Within r2SCAN+rVV10, tetragonal Bi1 Ga1 In2 (P4/mmm) is found to have a width of hyperbolic range of 0.00 eV and a mean interband ε2 from 800 to 2500 nm of 66.
Within r2SCAN+rVV10, Tl3La2YS6 (C2/m) is found to have a mean electron effective mass of 1.20 m_e.